Relaxed structures from a DFT study of Al(Me-amd)(CH3) adsorbed on Al/Ru-terminated RuAl(110)

They can include metastable forms and reference structures, such as a clean host or a free molecule. Learned potentials proposed many of the starting structures, and made any amorphous part.

A slab (Al33C5H12N2Ru32), relaxed in rev-vdW-DF2 with the first 32 atoms held:
84
Lattice="10.3674 0 0 -3.4558 9.7744 0 0 0 25" pbc="T T F"
Ru 0.864 1.222 6
Al 3.456 1.222 6
Ru 6.048 1.222 6
Al 8.639 1.222 6
Al 0 3.665 6
Ru 2.592 3.665 6
Al 5.184 3.665 6
Ru 7.776 3.665 6
Ru -0.864 6.109 6
Al 1.728 6.109 6
Ru 4.32 6.109 6
Al 6.912 6.109 6
Al -1.728 8.553 6
Ru 0.864 8.553 6
Al 3.456 8.553 6
Ru 6.048 8.553 6
Al 0 0 8.116
Ru 2.592 0 8.116
Al 5.184 0 8.116
Ru 7.776 0 8.116
Ru -0.864 2.444 8.116
Al 1.728 2.444 8.116
Ru 4.32 2.444 8.116
Al 6.912 2.444 8.116
Al -1.728 4.887 8.116
Ru 0.864 4.887 8.116
Al 3.456 4.887 8.116
Ru 6.048 4.887 8.116
Ru -2.592 7.331 8.116
Al 0 7.331 8.116
Ru 2.592 7.331 8.116
Al 5.184 7.331 8.116
Ru 0.878 1.213 10.215
Al 3.456 1.223 10.215
Ru 6.038 1.208 10.188
Al 8.636 1.221 10.214
Al -0.001 3.658 10.209
Ru 2.586 3.666 10.201
Al 5.174 3.663 10.211
Ru 7.767 3.697 10.229
Ru -0.867 6.102 10.226
Al 1.741 6.118 10.202
Ru 4.345 6.101 10.22
Al -1.735 8.536 10.2
Ru 0.868 8.556 10.193
Al 3.462 8.553 10.216
Ru 6.054 8.56 10.21
Al 6.906 6.117 10.296
Al 6.885 2.441 12.223
Ru 7.751 0.013 12.332
Al 10.329 -0.001 12.34
Ru 4.298 2.428 12.288
Ru 0.943 4.857 12.284
Al 3.472 4.89 12.317
Al 0.053 7.327 12.279
Ru 2.601 7.336 12.301
Al 5.173 7.371 12.293
Ru -0.895 9.739 12.279
Al 1.703 9.772 12.341
Al 1.715 2.405 12.354
Ru 9.472 2.459 12.354
Al -1.617 4.891 12.375
Ru -2.571 7.343 12.407
Ru 5.974 4.907 12.517
N 8.139 5.909 14.004
C 6.811 5.48 14.378
Al 8.435 3.029 14.471
N 6.693 4.07 14.464
H -0.327 6.38 14.786
H 5.498 2.449 15.087
C -1.375 6.355 15.128
H 4.682 4.019 15.224
H 6.259 7.396 15.179
C 5.647 3.51 15.346
H 5.007 6.162 15.4
C 6.09 6.333 15.404
H -1.646 7.363 15.482
H -1.442 5.647 15.974
C 8.821 2.64 16.364
H 5.966 3.575 16.401
H 6.47 6.125 16.421
H -0.479 2.415 16.502
H 8.255 1.746 16.678
H 8.549 3.461 17.048

A slab (Al33C5H12N2Ru32), relaxed in rev-vdW-DF2 with the first 32 atoms held:
84
Lattice="10.3674 0 0 -3.4558 9.7744 0 0 0 25" pbc="T T F"
Ru 0.864 1.222 6
Al 3.456 1.222 6
Ru 6.048 1.222 6
Al 8.639 1.222 6
Al 0 3.665 6
Ru 2.592 3.665 6
Al 5.184 3.665 6
Ru 7.776 3.665 6
Ru -0.864 6.109 6
Al 1.728 6.109 6
Ru 4.32 6.109 6
Al 6.912 6.109 6
Al -1.728 8.553 6
Ru 0.864 8.553 6
Al 3.456 8.553 6
Ru 6.048 8.553 6
Al 0 0 8.116
Ru 2.592 0 8.116
Al 5.184 0 8.116
Ru 7.776 0 8.116
Ru -0.864 2.444 8.116
Al 1.728 2.444 8.116
Ru 4.32 2.444 8.116
Al 6.912 2.444 8.116
Al -1.728 4.887 8.116
Ru 0.864 4.887 8.116
Al 3.456 4.887 8.116
Ru 6.048 4.887 8.116
Ru -2.592 7.331 8.116
Al 0 7.331 8.116
Ru 2.592 7.331 8.116
Al 5.184 7.331 8.116
Al 3.464 8.567 10.147
Ru 0.86 1.219 10.207
Al 3.457 1.237 10.213
Ru 6.043 1.222 10.211
Al 8.634 1.204 10.216
Ru 7.768 3.643 10.179
Al 0.01 3.675 10.224
Ru 2.582 3.68 10.219
Al 5.179 3.66 10.203
Ru -0.846 6.125 10.233
Ru 4.329 6.109 10.221
Al 6.925 6.114 10.233
Al -1.745 8.545 10.219
Ru 6.049 8.537 10.214
Ru 0.855 8.552 10.226
Al 1.728 6.101 10.278
Al 8.597 4.857 12.226
Al 5.104 0.04 12.339
Ru 2.51 0.05 12.275
Al 6.938 2.383 12.339
Ru 9.495 2.425 12.282
Al 1.743 2.457 12.32
Ru 4.343 2.476 12.314
Ru 6.057 4.816 12.299
Al 3.451 4.903 12.294
Ru 2.704 7.442 12.332
Ru 4.254 9.68 12.3
Al 6.831 9.767 12.322
Al 0.108 7.34 12.358
Al 5.304 7.269 12.359
Ru -2.519 7.361 12.374
Ru 0.837 4.836 12.501
N -0.927 7.265 14.081
Al 1.995 6.198 14.275
H -0.666 9.364 14.303
N -0.205 5.072 14.417
H -1.033 3.153 14.832
C -0.985 6.086 14.797
C -1.05 8.489 14.895
H 0.715 3.33 15.123
C -0.25 3.838 15.22
H -2.083 8.717 15.194
H -0.4 8.443 15.789
H 7.941 5.035 16.002
C -1.891 5.994 15.994
H 7.73 6.795 15.963
C 2.182 6.229 16.238
H -0.441 4.039 16.285
H 3.193 6.57 16.508
H 2.025 5.234 16.685
H 1.466 6.927 16.7
H -1.327 6.075 16.939

A slab (Al33C5H12N2Ru32), relaxed in rev-vdW-DF2 with the first 32 atoms held:
84
Lattice="10.3674 0 0 -3.4558 9.7744 0 0 0 25" pbc="T T F"
Ru 0.864 1.222 6
Al 3.456 1.222 6
Ru 6.048 1.222 6
Al 8.639 1.222 6
Al 0 3.665 6
Ru 2.592 3.665 6
Al 5.184 3.665 6
Ru 7.776 3.665 6
Ru -0.864 6.109 6
Al 1.728 6.109 6
Ru 4.32 6.109 6
Al 6.912 6.109 6
Al -1.728 8.553 6
Ru 0.864 8.553 6
Al 3.456 8.553 6
Ru 6.048 8.553 6
Al 0 0 8.116
Ru 2.592 0 8.116
Al 5.184 0 8.116
Ru 7.776 0 8.116
Ru -0.864 2.444 8.116
Al 1.728 2.444 8.116
Ru 4.32 2.444 8.116
Al 6.912 2.444 8.116
Al -1.728 4.887 8.116
Ru 0.864 4.887 8.116
Al 3.456 4.887 8.116
Ru 6.048 4.887 8.116
Ru -2.592 7.331 8.116
Al 0 7.331 8.116
Ru 2.592 7.331 8.116
Al 5.184 7.331 8.116
Ru 0.853 1.223 10.21
Al 3.448 1.208 10.199
Ru 6.038 1.232 10.204
Al 8.623 1.202 10.174
Ru 2.593 3.661 10.213
Al 5.187 3.683 10.215
Ru 7.778 3.661 10.216
Ru -0.865 6.103 10.214
Al 1.71 6.085 10.236
Ru 4.308 6.127 10.206
Al 6.905 6.104 10.207
Ru 0.882 8.545 10.206
Ru 6.062 8.548 10.212
Al -1.716 8.557 10.219
Al 3.471 8.574 10.218
Al 0.015 3.69 10.263
Ru 2.626 0.017 12.311
Al 5.225 -0.001 12.332
Ru 7.82 0.058 12.318
Ru 4.3 2.427 12.278
Ru 9.469 2.38 12.317
Al 1.69 2.451 12.304
Al 6.868 2.47 12.344
Al -1.702 4.859 12.316
Al 3.483 4.881 12.303
Ru 6.054 4.917 12.315
Al -0.015 7.348 12.304
Ru 2.605 7.344 12.283
Ru 7.773 7.302 12.298
Al 5.177 7.362 12.345
Al -3.408 9.744 12.354
Ru 0.898 4.938 12.495
Al -0.145 3.354 14.504
N 1.146 4.903 14.775
H 1.869 6.908 14.966
H 0.113 6.688 15.148
H 1.926 0.713 15.244
N 1.623 2.775 15.23
C 2.044 4.017 15.331
H 3.427 1.655 15.375
C 1.088 6.236 15.378
H 3.639 5.427 15.631
C 2.37 1.62 15.686
H 4.105 3.713 15.805
H 8.163 4.223 15.778
H 8.319 2.474 16.029
C 8.888 3.413 15.965
C 3.31 4.446 15.998
H 1.195 6.187 16.476
H 2.325 1.528 16.786
H -0.994 3.595 16.938
H 3.169 4.508 17.09

A slab (Al33C5H12N2Ru32), relaxed in rev-vdW-DF2 with the first 32 atoms held:
84
Lattice="10.3674 0 0 -3.4558 9.7744 0 0 0 25" pbc="T T F"
Ru 0.864 1.222 6
Al 3.456 1.222 6
Ru 6.048 1.222 6
Al 8.639 1.222 6
Al 0 3.665 6
Ru 2.592 3.665 6
Al 5.184 3.665 6
Ru 7.776 3.665 6
Ru -0.864 6.109 6
Al 1.728 6.109 6
Ru 4.32 6.109 6
Al 6.912 6.109 6
Al -1.728 8.553 6
Ru 0.864 8.553 6
Al 3.456 8.553 6
Ru 6.048 8.553 6
Al 0 0 8.116
Ru 2.592 0 8.116
Al 5.184 0 8.116
Ru 7.776 0 8.116
Ru -0.864 2.444 8.116
Al 1.728 2.444 8.116
Ru 4.32 2.444 8.116
Al 6.912 2.444 8.116
Al -1.728 4.887 8.116
Ru 0.864 4.887 8.116
Al 3.456 4.887 8.116
Ru 6.048 4.887 8.116
Ru -2.592 7.331 8.116
Al 0 7.331 8.116
Ru 2.592 7.331 8.116
Al 5.184 7.331 8.116
Ru 0.876 1.204 10.206
Al 3.474 1.245 10.236
Ru 6.049 1.227 10.214
Al 8.646 1.227 10.207
Al -0.003 3.648 10.214
Ru 2.591 3.67 10.213
Ru 7.773 3.67 10.216
Ru -0.854 6.099 10.204
Al 1.736 6.122 10.2
Ru 4.331 6.108 10.21
Al 6.929 6.129 10.173
Al -1.743 8.531 10.218
Al 3.444 8.548 10.22
Ru 0.846 8.56 10.207
Ru 6.034 8.557 10.212
Al 5.169 3.641 10.263
Ru 7.778 0.028 12.298
Al 1.701 2.449 12.302
Ru 9.497 2.413 12.314
Al 6.886 2.472 12.316
Al -1.683 4.861 12.343
Ru 0.884 4.903 12.278
Al 3.494 4.88 12.305
Ru 6.083 4.951 12.315
Al -0.041 7.331 12.333
Ru 2.559 7.313 12.311
Ru 7.732 7.273 12.318
Al 6.919 9.743 12.345
Ru -0.876 9.761 12.283
Al 1.743 9.757 12.305
Al 5.136 7.362 12.354
Ru 4.286 2.393 12.495
Al 5.336 3.975 14.504
N 4.037 2.435 14.777
H 3.33 0.423 14.977
H 5.082 0.66 15.16
N 3.575 4.565 15.233
H 3.246 6.625 15.216
C 3.144 3.326 15.334
C 4.103 1.104 15.387
H 1.763 5.665 15.417
H 1.039 3.522 15.55
C 2.829 5.721 15.689
H 1.634 1.864 15.818
H 7.388 3.079 15.771
C 1.859 2.924 15.981
C 6.677 3.901 15.958
H 7.261 4.832 16.017
H 3.996 1.158 16.485
H 2.911 5.834 16.785
H 6.194 3.729 16.935
H 1.883 3.13 17.064

A slab (Al33C5H12N2Ru32), relaxed in rev-vdW-DF2 with the first 32 atoms held:
84
Lattice="10.3674 0 0 -3.4558 9.7744 0 0 0 25" pbc="T T F"
Ru 0.864 1.222 6
Al 3.456 1.222 6
Ru 6.048 1.222 6
Al 8.639 1.222 6
Al 0 3.665 6
Ru 2.592 3.665 6
Al 5.184 3.665 6
Ru 7.776 3.665 6
Ru -0.864 6.109 6
Al 1.728 6.109 6
Ru 4.32 6.109 6
Al 6.912 6.109 6
Al -1.728 8.553 6
Ru 0.864 8.553 6
Al 3.456 8.553 6
Ru 6.048 8.553 6
Al 0 0 8.116
Ru 2.592 0 8.116
Al 5.184 0 8.116
Ru 7.776 0 8.116
Ru -0.864 2.444 8.116
Al 1.728 2.444 8.116
Ru 4.32 2.444 8.116
Al 6.912 2.444 8.116
Al -1.728 4.887 8.116
Ru 0.864 4.887 8.116
Al 3.456 4.887 8.116
Ru 6.048 4.887 8.116
Ru -2.592 7.331 8.116
Al 0 7.331 8.116
Ru 2.592 7.331 8.116
Al 5.184 7.331 8.116
Al -1.769 8.5 10.143
Ru 0.877 1.21 10.204
Al 8.654 1.26 10.204
Al -0.016 3.65 10.209
Al 5.162 3.631 10.22
Ru 2.575 3.681 10.22
Ru 7.759 3.696 10.202
Ru -0.839 6.098 10.212
Al 1.741 6.133 10.213
Ru 4.351 6.093 10.2
Al 6.935 6.145 10.215
Al 3.436 8.519 10.186
Ru 6.02 8.575 10.211
Ru 6.056 1.188 10.276
Al 3.498 1.287 10.252
Ru 0.845 8.587 10.265
Ru -0.923 9.705 12.217
Ru 4.353 9.715 12.241
Al 1.724 2.401 12.303
Al 6.929 2.439 12.284
Ru -0.869 2.473 12.321
Al -1.728 4.92 12.348
Ru 0.865 4.865 12.289
Al 3.464 4.911 12.313
Ru 6.074 4.89 12.265
Ru 2.649 7.326 12.3
Al 5.246 7.294 12.344
Ru -2.54 7.386 12.329
Al 10.344 0.034 12.36
Al 0.055 7.297 12.371
Al 1.718 9.764 12.494
Ru 4.333 2.523 12.555
N 5.215 0.426 14.432
Al 3.186 0.531 14.511
C 5.246 1.904 14.489
N 3.921 2.349 14.644
H 7.339 2.198 14.994
H 6.331 3.646 15.175
C 6.343 2.555 15.299
H 2.524 3.761 15.291
H 4.194 4.376 15.264
H 2.331 8.373 15.262
C 2.511 9.445 15.446
H 3.598 9.611 15.369
C 3.573 3.493 15.482
C -1.084 9.716 16.209
H 1.334 0.304 16.283
H -1.12 8.616 16.261
H 6.212 2.318 16.371
H 3.684 3.224 16.548
H 2.182 9.684 16.473
H 2.925 0.31 17.089
